Task: estimate the r2SCAN+SOC result for a substitutional Re impurity at the Nb site in NbS (P3m1, trigonal) (1 out of 18).
Answer: density of states within about 0.4 eV of the Fermi level 0.573 states/eV per atom

Q: What does LAK give for a neutral C interstitial in Hf₄Nb₂Al₃C₃ (C2/c, monoclinic) (24-atom host supercell)?
A: The density of states within about 0.4 eV of the Fermi level is 0.333 states/eV per atom.

Task: estimate the HSE06 hybrid DFT result for a neutral In vacancy (site 3 of 5) in In₅AlN₅As (P1, triclinic) (24-atom host supercell) (remark: doubtful: a missing or small moment may come from starting with too little spin, or none).
Answer: density of states within about 0.4 eV of the Fermi level 0.238 states/eV per atom

Q: What does HSE06 hybrid DFT give for Ni substituting for Ir in BaIr2RhGa4 (R-3m) (1 in 8)?
A: The density of states within about 0.4 eV of the Fermi level is 0.324 states/eV per atom.

Q: What does GGA-PBEsol give for Ca₃CuGa₃Sn₂ (P6̄2m, hexagonal)?
A: The density of states within about 0.4 eV of the Fermi level is 0.331 states/eV per atom.

Task: estimate the optB88-vdW result for a substitutional Cd impurity at the Al site in V₃Al₂C (P4₁32, cubic) (1 out of 8).
Answer: density of states within about 0.4 eV of the Fermi level 0.533 states/eV per atom

Task: estimate the WC result for Nb₃S₄ (P6₃/m, hexagonal).
Answer: density of states within about 0.4 eV of the Fermi level 0.449 states/eV per atom

Q: What does HSE06 hybrid DFT give for Ta substituting for Ti in ZrTiMoCu (F-43m) (1 in 8)?
A: The density of states within about 0.4 eV of the Fermi level is 0.623 states/eV per atom.

Task: estimate the HISS result for HfCo₆Ge₄Si₂ (P312, trigonal) (remark: doubtful: the cells may differ in a second way, such as a distortion that only some of them made, so their differences needn't come from the stated change).
Answer: density of states within about 0.4 eV of the Fermi level 0.286 states/eV per atom

Task: estimate the mBEEF result for a neutral W vacancy in WMo₇ (P4/mmm, tetragonal) (32-atom host supercell) (remark: doubtful).
Answer: density of states within about 0.4 eV of the Fermi level 0.588 states/eV per atom

Q: What does HSE06 hybrid DFT give for Ag5CuSn2 (Fmm2)?
A: The density of states within about 0.4 eV of the Fermi level is 0.239 states/eV per atom.

Q: What does HSE06 hybrid DFT give for In₈GaSn₆ (R3̄, rhombohedral)?
A: The density of states within about 0.4 eV of the Fermi level is 0.403 states/eV per atom.